Formula, Case, Functional, Remark, Result
a-Al2O3 slab with 7.2 surface OH per nm², "reaction [C6H5S]* + MoO2Cl2 → Cl* + [C6H5S]MoO2Cl at a full inhibitor layer of benzenethiol (bound by PhSH + OH* → C6H5S* + H2O; 2.7 per nm²), less one molecule per cell,, 1.11 nm² cell, gas at 10 Pa", transition-state theory on rev-vdW-DF2//r2SCAN+rVV10, "not checked against measurements; from a constrained structure, not a true saddle; one patch of a glass that a learned potential made; the slab has a lower form; the true top may be higher; with estimated vibrations", "lg(r_net / s⁻¹) per site, competing pathways excluded, T = 250 °C 3.6; lg(r_net / s⁻¹) per site, competing pathways excluded, T = 400 °C 2.8; lg(r_net / s⁻¹) per site, competing pathways excluded, T = 550 °C 2.3"
bare W(110) surface, "reaction MoCl5 → MoCl4* + Cl* at a full inhibitor layer of 1,3-dimethylimidazol-2-ylidene (bound by IMe → C5H7N2* + ½ H2; 3.4 per nm²), 1.48 nm² cell, gas at 10 Pa", transition-state theory on r2SCAN+rVV10, "not checked against measurements; an unconfirmed saddle; the inhibitors move aside, over an unknown barrier; the product can fall back, so it assumes a further step that takes 1 s; with estimated vibrations", "lg(r_net / s⁻¹) per site, competing pathways excluded, T = 250 °C 1.8; lg(r_net / s⁻¹) per site, competing pathways excluded, T = 400 °C 1.6; lg(r_net / s⁻¹) per site, competing pathways excluded, T = 550 °C 1.5"
clean (100) surface of TiN, "reaction [C4H7O]* + Ru(PhEt)(Et-chd) → [C4H7O]Ru(PhEt)* + Et-chd (Ru(PhEt)(Et-chd) = (1-ethyl-1,4-cyclohexadiene)(ethylbenzene)ruthenium) at a full inhibitor layer of butanal (bound by butanal → C4H7O* + ½ H2; 5.6 per nm²), less one molecule per cell,, 1.78 nm² cell, gas at 10 Pa", transition-state theory on r2SCAN+rVV10, "not checked against measurements; from a constrained structure, not a true saddle; the separated products may be too high; the true top may be higher; with estimated vibrations", "lg(r_net / s⁻¹) per site, competing pathways excluded, T = 150 °C -26.8; lg(r_net / s⁻¹) per site, competing pathways excluded, T = 250 °C -22.0; lg(r_net / s⁻¹) per site, competing pathways excluded, T = 350 °C -18.6"
amorphous Si3N4 with 4.3 NH2 and 4.3 NH per nm², "reaction N-H* + Hf(MeCp)2Me(OMe) → N-Hf(MeCp)2Me* + MeOH (Hf(MeCp)2Me(OMe) = methoxo(methyl)bis(methylcyclopentadienyl)hafnium) at a full inhibitor layer of acetic acid (bound by AcOH + NH2* → C2H3O2* + NH3; 4.3 per nm²), 1.16 nm² cell, gas at 10 Pa", transition-state theory on r2SCAN+rVV10, not checked against measurements; a spectator ligand has slipped on or left its metal; its edge-sharing tetrahedra may be unusually reactive; one patch of a glass that a learned potential made; the slab has a lower form; with estimated vibrations, "lg(r_net / s⁻¹) per site, competing pathways excluded, T = 150 °C -23.4; lg(r_net / s⁻¹) per site, competing pathways excluded, T = 250 °C -19.9; lg(r_net / s⁻¹) per site, competing pathways excluded, T = 350 °C -17.5"
amorphous HfO2 with 6.7 OH per nm², "reaction [C6H6N]* + MoO2Cl2 → Cl* + [C6H6N]MoO2Cl at a full inhibitor layer of aniline (bound by aniline + OH* → C6H6N* + H2O; 4.2 per nm²), 1.19 nm² cell, gas at 10 Pa", transition-state theory on optB88-vdW//r2SCAN+rVV10, not checked against measurements; an unconfirmed saddle; in the adsorbed product the ligand only bridges to the surface; one patch of a glass that a learned potential made; with estimated vibrations, "lg(r_net / s⁻¹) per site, competing pathways excluded, T = 250 °C -4.5; lg(r_net / s⁻¹) per site, competing pathways excluded, T = 400 °C -3.9; lg(r_net / s⁻¹) per site, competing pathways excluded, T = 550 °C -3.5"
a-TiO2 slab with 4.1 surface OH per nm², "reaction O-H* + Ru(tmm)(CO)3 → O-Ru(CO)3(tmm·H)* (Ru(tmm)(CO)3 = tricarbonyl(trimethylenemethane)ruthenium) at a full inhibitor layer of bis(dimethylamino)dimethylsilane (bound by SiMe2(NMe2)2 + H* → SiC4H12N* + C2H7N; 2.0 per nm²), less one molecule per cell,, 1.46 nm² cell, gas at 10 Pa", transition-state theory on optB88-vdW//r2SCAN+rVV10, "not checked against measurements; one patch of a glass that a learned potential made; the product can fall back, so it assumes a further step that takes 1 s; with estimated vibrations", "lg(r_net / s⁻¹) per site, competing pathways excluded, T = 150 °C -3.8; lg(r_net / s⁻¹) per site, competing pathways excluded, T = 250 °C -5.6; lg(r_net / s⁻¹) per site, competing pathways excluded, T = 350 °C -6.9"
a-SiO2 slab with 4.1 surface OH per nm², "reaction O-H* + Ru(dmbd)(CO)3 → O-Ru(CO)3(dmbd·H)* (Ru(dmbd)(CO)3 = tricarbonyl(2,3-dimethylbutadiene)ruthenium) at a full inhibitor layer of bis(dimethylamino)dimethylsilane (bound by SiMe2(NMe2)2 + H* → SiC4H12N* + C2H7N; 2.1 per nm²), less one molecule per cell,, 1.45 nm² cell, gas at 10 Pa", transition-state theory on r2SCAN+rVV10, not checked against measurements; one patch of a glass that a learned potential made; the reference layer relaxed to a lower form; the slab has a lower form; with estimated vibrations, "lg(r_net / s⁻¹) per site, competing pathways excluded, T = 150 °C -21.5; lg(r_net / s⁻¹) per site, competing pathways excluded, T = 250 °C -18.1; lg(r_net / s⁻¹) per site, competing pathways excluded, T = 350 °C -15.8"
"Si(100)-(2×1), with one H on each dimer atom", "reaction BCl3 → BCl2* + Cl* (opening one of the surface's Si-Si bonds), 1.18 nm² cell, gas at 10 Pa", transition-state theory on r2SCAN+rVV10, this method missed its lab check on sticking probabilities; with estimated vibrations, "lg(r_net / s⁻¹) per site, competing pathways excluded, T = 150 °C -20.4; lg(r_net / s⁻¹) per site, competing pathways excluded, T = 250 °C -16.5; lg(r_net / s⁻¹) per site, competing pathways excluded, T = 350 °C -13.8; lg(r_net / s⁻¹) per site, competing pathways excluded, T = 450 °C -12.1"
hydroxylated monoclinic ZrO2(-111) with 4.5 bridging OH nm⁻², "reaction O-[C3H9Si]* + MoCl5 → O-MoCl4* + [C3H9Si]Cl at a full inhibitor layer of (dimethylamino)trimethylsilane (bound by SiMe3(NMe2) + H* → SiC3H9* + C2H7N; 3.0 per nm²), less one molecule per cell,, 1.33 nm² cell, gas at 10 Pa", transition-state theory on rev-vdW-DF2//r2SCAN+rVV10, not checked against measurements; an unconfirmed saddle; other bonds change too; with estimated vibrations, "lg(r_net / s⁻¹) per site, competing pathways excluded, T = 250 °C 1.6; lg(r_net / s⁻¹) per site, competing pathways excluded, T = 400 °C 2.1; lg(r_net / s⁻¹) per site, competing pathways excluded, T = 550 °C 1.6"
bare Ru(0001) surface, "reaction Ta(NtBu)(NMe2)3 → Ta(NtBu)(NMe2)2* + NMe2* (Ta(NtBu)(NMe2)3 = (tert-butylimido)tris(dimethylamido)tantalum), 1.01 nm² cell, gas at 10 Pa", transition-state theory on rev-vdW-DF2//r2SCAN+rVV10, "this method missed its lab check on sticking probabilities; crowded by its periodic images; the product can fall back, so it assumes a further step that takes 1 s", "lg(r_net / s⁻¹) per site, competing pathways excluded, T = 150 °C 4.1; lg(r_net / s⁻¹) per site, competing pathways excluded, T = 250 °C 3.9; lg(r_net / s⁻¹) per site, competing pathways excluded, T = 350 °C 3.7; lg(r_net / s⁻¹) per site, competing pathways excluded, T = 450 °C 3.4"
"Cu2O(100) with a bridging OH density of 5.6 nm⁻², as a model of the native oxide on Cu", "reaction Zr(NMe2)4 → Zr(NMe2)3* + NMe2* (with further changes of bonds; Zr(NMe2)4 = tetrakis(dimethylamido)zirconium), 1.43 nm² cell, gas at 10 Pa", transition-state theory on rev-vdW-DF2//r2SCAN+rVV10, "this method missed its lab check on sticking probabilities; crowded by its periodic images; includes a rearrangement of the surface; other bonds change too; the product can fall back, so it assumes a further step that takes 1 s; the saddle may be that of another motion; with estimated vibrations", "lg(r_net / s⁻¹) per site, competing pathways excluded, T = 150 °C -1.6; lg(r_net / s⁻¹) per site, competing pathways excluded, T = 250 °C -5.0; lg(r_net / s⁻¹) per site, competing pathways excluded, T = 350 °C -7.3; lg(r_net / s⁻¹) per site, competing pathways excluded, T = 450 °C -8.9"
bare Cu(111) surface, "reaction 2 CH3SO3* → C2H6SO3* + SO3* at a full inhibitor layer of methanesulfonic acid (bound by MeSO3H → CH3SO3* + ½ H2; 5.4 per nm²), 1.48 nm² cell", transition-state theory on optB88-vdW//r2SCAN+rVV10, "r2SCAN+rVV10 missed its lab check on layers' densities and losses; faster ways of decomposing weren't searched; other bonds change too; the product can fall back, so it assumes a further step that takes 1 s; the products may lie far above their lowest places; with estimated vibrations", "lg(r_net / s⁻¹) per site, competing pathways excluded, T = 150 °C -10.2; lg(r_net / s⁻¹) per site, competing pathways excluded, T = 250 °C -8.3; lg(r_net / s⁻¹) per site, competing pathways excluded, T = 350 °C -6.9; lg(r_net / s⁻¹) per site, competing pathways excluded, T = 450 °C -6.0"
"Si0.5Ge0.5(100)-(2×1), with one Cl on each dimer atom", "reaction Cl* + Si2H6 → H* + SiH2(SiH3)Cl, 1.22 nm² cell, gas at 10 Pa", transition-state theory on ωB97M-V//r2SCAN+rVV10, "r2SCAN+rVV10 missed its lab check on sticking probabilities; a lower path may exist; a lower, reacted state exists; one random arrangement of the alloy", "lg(r_net / s⁻¹) per site, competing pathways excluded, T = 150 °C -14.9; lg(r_net / s⁻¹) per site, competing pathways excluded, T = 250 °C -11.9; lg(r_net / s⁻¹) per site, competing pathways excluded, T = 350 °C -9.9; lg(r_net / s⁻¹) per site, competing pathways excluded, T = 450 °C -8.4"
amorphous Ta2O5 with 4.7 OH per nm², "reaction O-H* + MoO2Cl2 → O-MoO2Cl* + HCl at a full inhibitor layer of trimethoxy(propyl)silane (bound by Si(nPr)(OMe)3 + H* → SiC5H13O2* + CH4O; 1.6 per nm²), less one molecule per cell,, 1.27 nm² cell, gas at 10 Pa", transition-state theory on HSE06-D3(BJ)//r2SCAN+rVV10, not checked against measurements; an unconfirmed saddle; one patch of a glass that a learned potential made; the slab has a lower form; with estimated vibrations, "lg(r_net / s⁻¹) per site, competing pathways excluded, T = 250 °C 3.8; lg(r_net / s⁻¹) per site, competing pathways excluded, T = 400 °C 3.2; lg(r_net / s⁻¹) per site, competing pathways excluded, T = 550 °C 2.7"
amorphous MoO3 with 4.1 × 10¹⁴ OH/cm² (model of Mo native oxide), "reaction O-H* + Ru(chd)(CO)3 → O-Ru(CO)3(chd·H)* (Ru(chd)(CO)3 = tricarbonyl(1,3-cyclohexadiene)ruthenium), 1.46 nm² cell, gas at 10 Pa", transition-state theory on optB88-vdW//r2SCAN+rVV10, "r2SCAN+rVV10 missed its lab check on sticking probabilities; an electron probably moves on adsorption; one patch of a glass that a learned potential made; the product can fall back, so it assumes a further step that takes 1 s; with estimated vibrations", "lg(r_net / s⁻¹) per site, competing pathways excluded, T = 150 °C -0.4; lg(r_net / s⁻¹) per site, competing pathways excluded, T = 250 °C -3.0; lg(r_net / s⁻¹) per site, competing pathways excluded, T = 350 °C -4.8; lg(r_net / s⁻¹) per site, competing pathways excluded, T = 450 °C -6.2"
amorphous-like RuO2 layer on Ru(0001) with 3.8 surface OH per nm² (modelling Ru's native oxide), "reaction Ru(tmm)(CO)3 → Ru(tmm)(CO)2* + CO (Ru(tmm)(CO)3 = tricarbonyl(trimethylenemethane)ruthenium) at a full inhibitor layer of bis(dimethylamino)dimethylsilane (bound by SiMe2(NMe2)2 + H* → SiC4H12N* + C2H7N; 1.9 per nm²), less one molecule per cell,, 1.57 nm² cell, gas at 10 Pa", transition-state theory on r2SCAN+rVV10, not checked against measurements; an unconfirmed saddle; one patch of a glass that a learned potential made; with estimated vibrations, "lg(r_net / s⁻¹) per site, competing pathways excluded, T = 150 °C -11.0; lg(r_net / s⁻¹) per site, competing pathways excluded, T = 250 °C -9.2; lg(r_net / s⁻¹) per site, competing pathways excluded, T = 350 °C -7.9"